Calculations on BaPbTi2O6 in Amm2 with mBJ yield a calculated minimum direct energy gap of 3.041 eV. With HSE06@PBE, we obtain for a two-dimensional crystal of BiSb3Te6 a calculated minimum direct energy gap of 1.237 eV. With DFT-PBEsol, we obtain for Ge5Si2C3 in Cm a lattice parameter along the a axis of 21.18 angstrom, a cell length b of 2.809 angstrom, a c of 4.768 angstrom, a D_calc of 5.441 g cm⁻³, a mean nearest-neighbour distance of 2.034 angstrom and a ∠(a, c) of the conventional cell of 101.5 degrees. With MACE-MPA-0 (machine-learned potential), we obtain for SnHf2GeO8 in #65 (ε_biax = +0.5% in the (001) plane) an energy relative to the unstrained structure of 0.566 meV per atom and a half-trace of the in-plane stress tensor (compression negative) of 1.514 GPa.